Calculated properties

- 4H-SiC (P6_3mc), B_Si–Cl_C center, 4H polytype, charge 0, on the C site with 4 Si at 1.88 to 1.90 Å and the Si site with 4 C at 1.88 to 1.89 Å, atom: Cl with 3 Si at 2.19 to 2.62 Å and 1 B at 2.37 Å, part of the defect: PBEsol ΔSCF on r²SCAN geometries (remark: such values missed their lab check, which had only other elements) Cl 2p BE shift referenced to the chlorine-on-carbon defect with charge +3 -2.00 eV